Computed values

bare W(110) versus amorphous Si3N4 with 4.3 NH2 and 4.3 NH per nm², initial uptake of Mo(CO)6 after the inhibitor bis(dimethylamino)dimethylsilane (100 Pa; a full layer wherever it stays), precursor at 10 Pa / transition-state theory on rev-vdW-DF2//r2SCAN+rVV10 (no better than guessing on published processes) (remark: this method missed its lab check on sticking probabilities; first steps on ideal surfaces, not a film's selectivity; one patch of a glass that a learned potential made; the slab has a lower form; this approach missed its lab check on selectivity; uptake on W(110) is rough) / log10[uptake rate on W(110) / uptake rate on Si$_{3}$N$_{4}$] at 150 °C: 5.5 / log10[uptake rate on W(110) / uptake rate on Si$_{3}$N$_{4}$] at 250 °C: 4.1 / log10[uptake rate on W(110) / uptake rate on Si$_{3}$N$_{4}$] at 350 °C: 3.2